Computed values

compound  space group  theory  volume [Å³ per atom]
Ca4Al2N  I41/amd  PBEsol  23.3
InZnAu2Ba  I-4m2, tetragonal  r2SCAN  24.7
ordered Si0.5Ge0.5  P-6m2, hexagonal  r2SCAN  21.3
Mn6BSi2  P-62m, hexagonal  r2SCAN  12.0